Simulation summary

PBE gives anatase-type ZrO2 (I41/amd) (+3% biaxial strain in the (001) plane, other dimensions held) a strain energy of 30.54 meV atom⁻¹ and a mean biaxial stress (tension positive) of 10.52 GPa.
r²SCAN gives a sheet of CdF2 (+3.2% uniaxial strain along a shortest lattice vector, other dimensions held) a strain energy of 4.475 meV atom⁻¹ and a 2D uniaxial stress σ (positive in tension) of 1.484 N/m.
GFN1-xTB (tight binding) predicts that ordered AlP0.5As0.5 (P3m1, No. 156) ((0001) in-plane biaxial strain of +1%) has a strain energy of 1.971 meV atom⁻¹ and a mean biaxial stress (tension positive) of 1.442 GPa.
PET-MAD-S 1.6 (machine-learned potential) predicts that Sn3Hf3N8 (R-3m, No. 166) ((11-20) in-plane biaxial strain of +2%) has a strain energy of 13.21 meV atom⁻¹ and a mean biaxial stress (tension positive) of 7.898 GPa.
MACE-MPA-0 (machine-learned potential) gives Ti3Co3GeSi2 (P-62m) (-1% uniaxial strain along [1-100]) a strain energy of 0.681 meV atom⁻¹ and a longitudinal stress in uniaxial tension (+) or compression (−) of -1.645 GPa.
SevenNet-0 (machine-learned potential) predicts that GaFeMo (I4mm, No. 107) (+3.6% uniaxial deformation along [001], cell otherwise fixed) (remark: doubtful: it relaxed to a cell whose proportions differ from the given one's by over 8%) has a strain energy of 10.81 meV atom⁻¹ and a longitudinal stress in uniaxial tension (+) or compression (−) of 6.171 GPa.
MACE-MPA-0 (machine-learned potential) predicts that Nb3Ta2C2N3 (Amm2, No. 38) ((001) in-plane biaxial strain of +2.4%) has a strain energy of 24.85 meV atom⁻¹ and a mean biaxial stress (tension positive) of 14.22 GPa.
PET-OMat-S (machine-learned potential) gives Ti2Pt2GeSi (P-4m2) (-0.75% biaxial strain in the (001) plane) a strain energy of 1.172 meV atom⁻¹ and a mean biaxial stress (tension positive) of -1.432 GPa.
PBEsol gives niobium monophosphide (I4_1md, No. 109) (+1% biaxial strain parallel to (001), zero out-of-plane strain) a strain energy of 4.923 meV atom⁻¹ and a mean biaxial stress (tension positive) of 4.967 GPa.
SevenNet-l3i5 (machine-learned potential) gives Fe3Y (R-3m, No. 166) ((0001) in-plane biaxial strain of -1.6%) a strain energy of 3.767 meV atom⁻¹ and a mean biaxial stress (tension positive) of -2.468 GPa.
PET-MAD-S 1.6 (machine-learned potential) gives Ag2KPS4 (I-42m, No. 121) ((100) in-plane biaxial strain of +1%) a strain energy of 0.680 meV atom⁻¹ and a mean biaxial stress (tension positive) of 0.457 GPa.
PET-MAD-S 1.6+D3(BJ) (machine-learned potential) gives K2NiF4-type distrontium titanate ((100) in-plane biaxial strain of -1.5%) a strain energy of 6.017 meV atom⁻¹ and a mean biaxial stress (tension positive) of -4.890 GPa.